Calculated properties

Ag2BiSbF8 (I4/mmm) by DFT (r2SCAN) (remark: doubtful: the cell and its end members may not have kept one structure) => energy of mixing ΔE_mix (reference states: AgBiF4 and AgSbF4, both in space group P4/mmm) 0.057 meV atom⁻¹